[PBEsol] Mg2TaN3 (space group Cmce): calculated E_gap = 1.47 eV